At the WC level, the (010) surface of GeSi2N4 (P21/m) (7.4 Å film) (remark: doubtful: it includes the strain energy of another functional's geometry) shows a surface energy of 2.59 J/m².
According to PET-OMat-S (machine-learned potential), a (010) slab of ScMnNi2P2 (Pmc2_1, No. 26) (thickness t = 6.9 Å) has a surface energy of 1.57 J/m².
At the PBEsol level, a (001) slab of HfO2 (Pbca, No. 61) (thickness t = 15.2 Å) shows a surface energy of 1.73 J/m².
According to PET-OMat-S (machine-learned potential), a (100) slab of Tl2AlInSe4 (I-42m, No. 121) (thickness t = 8.0 Å) has a surface energy of 0.10 J/m².